Simulation summary

Q: What does HSE give for Au3CsTe2 in R3m, #160?
A: The magnetic moment is 0.0 μB per atom.

Q: What does r²SCAN+rVV10 give for CaB2O4-I (without spin polarization)?
A: The density is 2.76 g/cm³ and the cohesive energy is 6.69 eV/atom.
Experiment gives CaB2O4 (I, Pbcn) a density of 2.702 g/cm³.